We ran MACE-MPA-0 (machine-learned potential) on the Va_V[0] defect in V4PS8 (F-43m) (26-atom cell, chemical potentials of the pure elements) and found that its formation energy is 2.5 eV.

When the Va_Te[0] defect (site 2 of 7) in Zn8SeTe7 (P3m1) (48-atom cell, chemical potentials of the pure elements) is calculated with DFT-PBEsol, the formation energy is 3.1 eV.

We ran DFT (LDA) on the H_i[0] defect in InSc2MgN (P4/mmm) (30-atom cell, chemical potentials of the pure elements) (remark: doubtful: it includes the strain energy of another functional's geometry) and found that its formation energy is -0.3 eV.

We ran DFT-PBEsol on the Al_In[0] defect in AlIn3Zn2O8 (R-3m) (28-atom cell, chemical potentials of the pure elements) and found that its formation energy is -3.5 eV.

We ran hybrid DFT (HSE06) on a neutral Na interstitial in NaGeP (R3m) (48-atom cell, from the pure elements) (remark: doubtful: it includes the strain energy of another functional's geometry) and found that its formation energy is 1.6 eV.

When a neutral La vacancy in La2PtPd5 (Pbam) (32-atom cell, from the pure elements) is calculated with hybrid DFT (HSE06) (remark: doubtful: it includes the strain energy of another functional's geometry), the formation energy is 5.6 eV.

We ran DFT (r2SCAN) on the Sr_Ca[0] defect (site 3 of 3) in Ag6Ca5Sr (P2/m) (24-atom cell, chemical potentials of the pure elements) and found that its formation energy is 0.2 eV.

We ran vdW-DF-C09 on the Va_Ni[0] defect (site 2 of 3) in Ni4Pd3IrSi8 (Cm) (32-atom cell, chemical potentials of the pure elements) (remark: doubtful: it includes the strain energy of another functional's geometry) and found that its formation energy is 2.1 eV.

We ran optB88-vdW on a neutral Si vacancy (site 6 of 6) in SnSi3C (R3m) (40-atom cell, from the pure elements) (remark: doubtful: it includes the strain energy of another functional's geometry) and found that its formation energy is -1.4 eV.

When the Va_Sn[0] defect in SnNi2Sb (P-6m2) (32-atom cell, chemical potentials of the pure elements) is calculated with DFT (r2SCAN), the formation energy is 2.5 eV.

We ran DFT-PBEsol on the Va_Ge[0] defect in RhSrGeSi2 (I4mm) (25-atom cell, chemical potentials of the pure elements) and found that its formation energy is 2.0 eV.

When a neutral Nb vacancy in ZrNbTe4 (C2/m) (36-atom cell, from the pure elements) is calculated with rVV10, the formation energy is 2.1 eV.

When the Va_Sc[0] defect in Al2ScLa (Fm-3m) (32-atom cell, chemical potentials of the pure elements) is calculated with SevenNet-0 (machine-learned potential), the formation energy is 2.1 eV.

When the Va_N[0] defect in NiSrK2N6O12 (Fm-3) (44-atom cell, chemical potentials of the pure elements) is calculated with DFT-PBEsol, the formation energy is 1.4 eV.

We ran DFT-PBEsol on a neutral Ge vacancy (6-fold site) in Sn3Ge2SiN8 (R3m) (56-atom cell, from the pure elements) and found that its formation energy is 5.9 eV.

When the Va_Zn[0] defect in GaZn2AuSr (I4mm) (25-atom cell, chemical potentials of the pure elements) is calculated with optB88-vdW (remark: doubtful: it includes the strain energy of another functional's geometry), the formation energy is 0.6 eV.